Calculated properties

Crystal  Symmetry  System  Method  Adsorption energy of whole CH4 in r2SCAN [eV]
DyRh2B2 (dysprosium rhodium boride)  #139  (001) surface plane  r2SCAN meta-GGA  -0.09
cubic Ti$_3$Zn$_2$O$_8$(100) slab  -  -  r2SCAN meta-GGA  -0.17
Al$_8$Ga$_{23}$HfSb$_{32}$(010) slab  Imm2, #44  -  r2SCAN meta-GGA  -0.06
CrB-type ZrSi(111) slab  -  -  r2SCAN meta-GGA  -0.22
InLa$_3$Te$_2$(010) slab  Cmcm, #63  -  r2SCAN meta-GGA  -0.15
Cu$_{11}$NiCa$_{12}$As$_{12}$(11$\bar{2}$4) slab  P$\bar{6}$2m, #189  -  r2SCAN meta-GGA  -0.18
VTiMgO$_4$(001) slab  P4$_1$22, #91  -  r2SCAN meta-GGA  -0.26
Ir$_2$SnTe$_2$Se(001) slab  P2$_1$, #4  -  r2SCAN meta-GGA  -0.09
LuIrIn  P-62m  (11-21) surface  r2SCAN meta-GGA  -0.18
Sn$_3$Y$_5$(10$\bar{1}$0) slab  P6$_3$/mcm, #193  -  r2SCAN meta-GGA  -0.23
Ga$_2$Cu$_9$Pt$_4$Ir(111) slab  I4/mmm, #139  -  r2SCAN meta-GGA  -0.09
In$_{12}$Ag$_6$Pd$_8$IrRhLi$_4$(110) slab  F$\bar{4}$3m, #216  -  r2SCAN meta-GGA  -0.13
AgCu$_4$Th(111) slab  F$\bar{4}$3m, #216  -  r2SCAN meta-GGA  -0.12
Zr$_5$Ca$_3$O$_{13}$(104) slab  P$\bar{1}$, #2  -  r2SCAN meta-GGA  -0.25
Ir$_7$Ca$_4$As$_6$(111) slab  Im$\bar{3}$m, #229  -  r2SCAN meta-GGA  -0.20
Hf$_5$Zn$_2$O$_{12}$(111) slab  P$\bar{1}$, #2  -  r2SCAN meta-GGA  -0.14
NiHfGe(210) slab  Pnma, #62  -  r2SCAN meta-GGA  -0.27
NiY$_2$N(010) slab  Cmcm, #63  -  r2SCAN meta-GGA  -0.10
NdVO3  Pnma  (112) surface  r2SCAN meta-GGA  -0.21
WTaSi(0001) slab  P$\bar{6}$2m, #189  -  r2SCAN meta-GGA  -0.25
Ga$_5$ZnHfP$_7$(101) slab  C222, #21  -  r2SCAN meta-GGA  -0.64
NiTh$_2$La(011) slab  Pnma, #62  -  r2SCAN meta-GGA  -0.18
Mo$_2$HfO$_6$(11$\bar{1}$) slab  P2$_1$/c, #14  -  r2SCAN meta-GGA  -0.47
Nb$_6$ScMgLiO$_{11}$(11$\bar{2}$0) slab  P3m1, #156  -  r2SCAN meta-GGA  -0.28